Computed values

| Crystal | Space group | Case | Functional | Remark | Result |
|---|---|---|---|---|---|
| gallium interstitial in amorphous Al3O3N | - | most stable site in each amorphous cell, cell-averaged | r2SCAN | not checked against measurements; a learned potential made the glass; charge or spin leaves the guest in some cells | (+1/0) charge transition level above the VBM 3.44 eV |
| gas-phase ligand exchange TiCpCl3 + AlH3 → TiHCl3 + AlH2Cp | - | - | transition-state theory with Eckart tunneling on PW6B95-D3(BJ)//ωB97X-D3(BJ) | not checked against measurements; in ωB97M-V at 300 °C it's limited by the products' separation, so only an upper bound; one step's saddle wasn't found in DFT | log10 k_HPL at 100 °C (k in cm³/molecule/s) -23.5; log10 k_HPL at 200 °C (k in cm³/molecule/s) -20.2; log10 k_HPL at 300 °C (k in cm³/molecule/s) -18.1; log10 k_HPL at 400 °C (k in cm³/molecule/s) -16.6 |
| the gas-phase protolysis ReF6 + HCOOH → Re(HCOO)F5 + HF | - | - | transition-state theory with Eckart tunneling on ωB97M-V//ωB97X-D3(BJ) | this method missed its lab check on rates; strong spin-orbit coupling is left out | common logarithm of the limiting high-pressure reaction probability per collision at 100 °C -11.6; common logarithm of the limiting high-pressure reaction probability per collision at 200 °C -10.4; common logarithm of the limiting high-pressure reaction probability per collision at 300 °C -9.5; common logarithm of the limiting high-pressure reaction probability per collision at 400 °C -8.9 |
| MoCl5 on wurtzite ZnO(0001) hydroxylated with 5.6 bridging OH per square nanometre | - | molecular adsorption, coverage 0.92 nm⁻² | r²SCAN+rVV10 | not checked against measurements; partly dissociated, with a bond stretched by over 18%; the slab has an unscreened polarization field; at best metastable, as a reacted form is lower in r2SCAN+rVV10; a bond of the surface opens | adsorption energy (negative if bound) -4.82 eV |
| reactant complex (RC) for the abstraction MoCl4(g) + GeH3(g) → MoCl3(g) + GeH3Cl(g) | - | quartet state | PBE0-D3(BJ)//ωB97X-D3(BJ) | not checked against measurements | enthalpy change from the free reactants at 298 K -52.4 kJ mol⁻¹ |
| non-crystalline InGaZnO4 | - | Zn atom (bonded to 4 O; 3.50 Å from the defect) at interstitial H (charge -1; as H on metal; nearest metals Ga at 1.7 Å, Zn at 1.7 Å, Zn at 2.7 Å, Ga at 3.3 Å and Ga at 3.3 Å) | r2SCAN | such values missed their lab check; a learned potential made the glass; usually not the lowest form at this charge; includes a lasting rearrangement of the glass | ⁶⁷Zn NMR quadrupolar coupling parameter C_Q 31.5 MHz; quadrupole asymmetry parameter η 0.43 |
| amorphous gallium-zinc oxide (2:1 Ga:Zn) | - | O atom (bonded to 3 Ga; 3.79 Å from the defect) at an O vacancy with one H 3.5 Å away (charge -1; as H on metal; the missing O was bonded to 2 Ga and 1 Zn; the metals nearest to the vacant site are Ga at 1.3 Å, Ga at 1.8 Å, Zn at 2.1 Å, Ga at 3.2 Å and Ga at 3.5 Å) | r2SCAN | not checked against measurements; a learned potential made the glass; metals trap two of the electrons; without the cell's charged background, about 0.2 eV higher per unit of positive charge; with the core hole its sign may differ | O 1s binding energy shift without final-state effects, relative to the O average in the defect-free film 0.12 eV; O 1s BE shift (initial state only, same atom, defective minus pristine) 0.03 eV |
| 4H-silicon carbide | - | Pt_Si defect, 4H polytype, charge 0, spin 1, on the hexagonal site of Si, about Cs symmetry, nucleus: C with 3 Si at 1.85 to 1.86 Å and 1 Pt at 2.09 Å, 2.09 Å from the atom with the most spin | r²SCAN on HSE06 geometries | the ground state is unsure | N↑ − N↓ in the atom's Voronoi cell 0.260 electrons |
| corundum (alumina) | - | N_i defect, total magnetic moment 0 μB for q = +3 and 1 μB for q = +2 | DD-r²SCAN | the same atoms are lower as another defect | (+3/+2) charge transition level above the VBM 2.24 eV; (+3/+2) charge transition level below the CBM 7.91 eV |
| CuAu-type As2GaIn | - | (Sn_In–V_As) defect complex, In and Ga in alternate (001) planes (the real alloy is mostly random), charge 0, atom: Sn with 3 As at 2.66 to 2.73 Å and 1 In at 3.23 Å, part of the defect | HSE06 ΔSCF on r²SCAN geometries | such values missed their lab check, which had only other elements; one k-point can split like atoms by about 0.3 eV | Sn 3d XPS chemical shift vs. Sn on the In site (q = +1) -1.00 eV |
| α-quartz silica | P3_221, trigonal | (C_Si–Ga_Si) defect complex, most stable geometry for each charge state | HSE06 | the supercell may bias an open shell's anisotropy; its two charges lie on unlike sites or axes; not checked against measurements | (0/-1) charge transition level above the VBM at -1.5% hydrostatic volume change 2.194 eV; (0/-1) charge transition level above the VBM at +1.5% hydrostatic volume change 2.311 eV; ε(0/-1) − E_VBM at -2% biaxial (001) strain 2.149 eV; ε(0/-1) − E_VBM at +2% biaxial (001) strain 2.351 eV; Fermi level above EV at which the stable charge state changes between 0 and -1, for the lowest-energy defect orientation at -1% strain under uniaxial stress along [100] 2.268 eV; Fermi level above EV at which the stable charge state changes between 0 and -1, for the lowest-energy defect orientation at +1% strain under uniaxial stress along [100] 2.275 eV |
| La,V-codoped polar orthorhombic HfO2 (Pca2₁) with 6.25% La and 6.25% V on the cation sites | - | no applied stress, one quasirandom Hf28La2V2O64 supercell, single-domain homogeneous reversal by way of the T phase (P4_2/nmc) | LDA | not checked against measurements; the tetragonal structure is distorted | polarisation switching barrier 23.7 meV per formula unit; E_reversed − E_initial (dopants fixed in place) -3.5 meV per formula unit; spontaneous polarization Ps (half the switched charge along c) 48.6 μC/cm² |
| single Zr atom adsorbed on W(100) | - | - | r²SCAN+rVV10 | this method missed its lab check on barriers; the slab's magnetism may be an artefact | Ed (hopping, easiest direction) 1.173 eV; hopping diffusion barrier along the second easiest direction 1.329 eV |
| the aqueous cleavage of the Si-Si bond of Si(OH)3-Si(SiH3)3 (a cluster model of silicon) by F⁻ | - | 3 further explicit waters, etchant at 1 mol/L, associative path | ωB97M-V/SMD//B3LYP-D4 | this method missed its lab check; the change with temperature is unreliable | maximum Gibbs energy rise from the reactants or any minimum to a later transition state at 80 °C 53.2 kJ mol⁻¹; log10(k_Eyring/s⁻¹) per bond at 80 °C with 1 mol/L etchant 5.0 |
| w-Al0.67Sc0.33N(0001) capacitor (Pt(111) electrodes, shorted, V = 0) | - | 8 cation planes thick, ordered alloy with zigzag chains of the rarer cation, fcc Pt strained to fit the film, abrupt single-domain model, with Sc in place of all the outermost cations at its top interface, polarized toward the top interface | PBEsol with a finer k-mesh on r²SCAN+rVV10 geometries | the same calculation in HSE06 missed its lab check; a band edge may be pinned at the Fermi level | Φn (P pointing away from the interface) 1.62 eV; φBn at the interface where P points from the film into the electrode 2.63 eV; hole Schottky barrier height with polarization pointing away from the interface 1.30 eV; hole Schottky barrier height with polarization pointing toward the interface 0.29 eV |
| aqueous cleavage of the Si-C bond of Si(OH)2F-CH2SiH3 (a cluster model of SiC or SiCO) by F⁻ with NH4⁺ | - | 1 M pre-complexed etchant, +3 explicit H2O, associative route | LC-ωPBE-D3(BJ)/SMD//B3LYP-D4 | this method missed its lab check | ΔGRC relative to isolated reactants (T = 25 °C) 8.9 kJ mol⁻¹; Gibbs energy of activation Δ‡G for TS1 measured from the isolated reactants (formation of the Si-F bond, 25 °C) 32.5 kJ mol⁻¹; Gibbs free energy of the intermediate (adduct) relative to the separated reactants at 25 °C 22.2 kJ mol⁻¹; relative free energy of TS2 at 25 °C (Si-C cleavage and H transfer, separated reactants taken as zero) 165.5 kJ mol⁻¹; G(product complex) − G(separated reactants) at 25 °C -69.8 kJ mol⁻¹ |
| WF6 adsorbed on graphite(0001) | - | coverage 0.77 per nm², intact | r²SCAN+rVV10 | - | E_def(surface) 0.01 eV; deformation energy of the adsorbate 0.01 eV; adsorbate-slab interaction energy, excluding deformation energies -0.41 eV; Ec^nl contribution to E_ads -0.25 eV |
| vacant As site close to the coherent, pseudomorphic In0.5Ga0.5As/InP(001) interface | - | In0.5Ga0.5As side of interface 1, d = 3.7 Å, NN = 2 Ga + 2 In | HSE06 | one site in one model | total spin magnetic moment (q = +2) 1 μB; smallest In-In interatomic distance across the vacant site (charge state +2) 3.92 Å; Hirshfeld spin on the main spin-bearing atom, In, q = +2 0.26 μB |
| reaction Co(tmeda)Cl2(g) + 2/3 Al(CH3)3(g) → Co(s) + 2/3 AlCl3(g) + CH3N(CH3)CHCHN(CH3)CH3(g) + 2 CH4(g) | - | tmeda: tetramethylethylenediamine | r²SCAN+rVV10//rev-vdW-DF2 | this method missed its lab check, putting depositions too far uphill | ΔE_rxn (electronic) -0.85 eV; ΔG_rxn (200 °C, each gas at 1 bar) -2.14 eV; ΔG_rxn (300 °C, each gas at 1 bar) -2.38 eV; ΔG_rxn (400 °C, each gas at 1 bar) -2.62 eV |
| uncovered GaAs(110) | - | band of the umbrella of CH3 bonded to Si (3 modes per cell) at the reacting site after the step SiMe3(NMe2) → SiMe3* + NMe2*, slab model with a cell area of 1.4 nm² | PBEsol | the product may have lower forms | intensity-weighted average harmonic wavenumber 1182 cm-1 |
| adsorbate-free Pt(111) surface | - | ordered monolayer of the sulfonic acid C4H10O3S (R-SO3H → RSO3* + ½ H2, R = butyl), coverage 4.28 molecules nm⁻², 2 per surface cell | BEEF-vdW on rev-vdW-DF2 geometries | not checked against measurements; includes a rearrangement of the surface | SAM formation energy per molecule vs the unfunctionalized surface and gas-phase precursor (negative if exothermic) -0.27 eV |
| elementary step SiH3N(CH3)2* → SiH2N(CH3)2* + H* on the Si termination of tetragonal MoSi2(112) at 6.5 nm⁻² Br precoverage | - | periodic surface cell of 1.24 square nanometres | RPBE//rev-vdW-DF2 | the layer has a lower arrangement that the search missed; the surface itself rearranges | saddle-point energy with respect to the gaseous reactant 1.96 eV; TS energy shift, covered minus clean surface, gas-referenced 1.74 eV |
| copper | Fm-3m, cubic | ordered Hf-for-Cu substitution (1 per 16 Cu sites), neutral Im-3m Cu15Hf cell, [110] uniaxial tensile loading, all other stresses relaxed to zero | RPBE | - | Cauchy stress at 1% tensile strain 0.91 GPa; Cauchy stress at 2.5% tensile strain 2.06 GPa; Cauchy stress at 5% tensile strain 3.08 GPa; Cauchy stress at 6.2% tensile strain 3.22 GPa; Cauchy stress at 7.5% tensile strain 3.18 GPa; Cauchy stress at 10% tensile strain 2.10 GPa |
| rutile tin dioxide | - | (In_Sn–In_Sn) defect complex, charge -1, spin 1/2, about Cs symmetry, nucleus: O with 1 Sn at 2.12 Å and 2 In at 2.21 to 2.25 Å, with the most spin | HSE06 | - | ¹⁷O principal hyperfine coupling constant (smallest in magnitude) 81.8 MHz; ¹⁷O A-tensor eigenvalue of intermediate magnitude 83.2 MHz; largest-magnitude principal value of the ¹⁷O hyperfine tensor -315 MHz; core correction A1c to the ¹⁷O Fermi-contact hyperfine coupling 114 MHz |
| reaction Mo(acac)3* → Mo(acac)2* + acac* on Mo(110) precovered with 8.0 CO per nm² | - | 1.75 nm² cell, acac: acetylacetonate | harmonic transition-state theory on rev-vdW-DF2 | this method missed its lab check on clean surfaces' barriers; a lower path may have been missed; any barrier to entering the layer is left out; may be too fast, as any rise to the separated fragments isn't counted | log10 of the reactive sticking coefficient at 300 °C, neglecting site blocking by the layer 0.0 |
| rutile titanium dioxide | P4_2/mnm, tetragonal | Cr_Ti defect | DD-RSH-CAM | this method missed its lab check on levels | emission FWHM at 300 K for hole capture in charge state -2 0.69 eV |
| AlH2(N(CH3)2) adsorbed on Al/Cu-terminated η2-CuAl(001) (axes b < c < a) | - | - | optB88-vdW//rev-vdW-DF2 | the same calculation in rev-vdW-DF2 missed its lab check on binding energies | free energy of adsorption with harmonic vibrational contributions at 200 °C and 10 Pa -1.20 eV; free energy of adsorption with harmonic vibrational contributions at 300 °C and 10 Pa -0.92 eV; free energy of adsorption with harmonic vibrational contributions at 400 °C and 10 Pa -0.64 eV |
| monolayer MoS2 with F substituting for S at 1.4 per nm² | - | recoil ejection of MoF from the surface, collective outward surface-normal recoil of 15.72 eV on MoF with its co-shared ligands, 5 Mo-S and 2 F-Mo substrate bonds, Mo 1.58 Å below the highest atom, 1.40 nm² cell, 0 K, one trajectory | r²SCAN molecular dynamics | - | maximum attractive force on the departing MoF 11.65 eV/Å; MoF height relative to its initial position at maximum force 0.68 Å; polar ejection angle θ of MoF at the moment of escape 51 degrees; E_trans,∥(MoF) on clearing the surface 0.64 eV; kinetic energy of MoF in its center-of-mass frame as it clears the surface 0.20 eV; Ek(slab) when the MoF gets clear of the surface 2.08 eV |
| HZO | Pc, monoclinic | W_Hf defect, polar orthorhombic phase, Hf and Zr in alternate (001) planes, charge -2, spin 1, about C1 symmetry, nucleus: Zr with 7 O at 2.06 to 2.33 Å and 1 W at 2.87 Å, 2.87 Å from the atom with the most spin | HSE06 | this charge is never the stable one | N↑ − N↓ in the atom's Voronoi cell -0.099 electrons; s-projected spin magnetization within the atom's PAW sphere -0.011 electrons; Np↑ − Np↓ in the atom's PAW sphere -0.001 electrons; d-projected spin magnetization within the atom's PAW sphere -0.070 electrons |
| fluorinated (-111)-oriented slab of monoclinic HfO2 with 18.3 × 10¹⁴ fluorine atoms per cm² | - | ligand transfer F* + Zn(CH3)2 → CH3* + ZnF(CH3), which hands CH3 to a top Hf atom (originally bonded to 5 F and 3 O), in-plane supercell area: 1.31 nm2 | r²SCAN+rVV10 | not checked against measurements; the starting site has a lower form; the surface is metastable, as it has a lower form | energy of the most stable bound configuration located relative to reactants at infinite separation -0.80 eV; ΔE (most strongly bound state found → separated products) 2.03 eV |
| V_O + 2H defect close to the β-Ga2O3(-201)/amorphous Al2O3 interface | - | interface 1, 3.3 Å deep in β-Ga2O3 | HSE06 | one site in one model; includes a wider rearrangement of the stack; its depth differs with its charge; this method missed its lab check | (+2/0) charge transition level above the VBM of β-Ga2O3 4.02 eV |
| gaseous Ti(HCOO)(CH3)Cl2 | - | - | ωB97X-D3(BJ) | - | total dipole moment 2.89 D |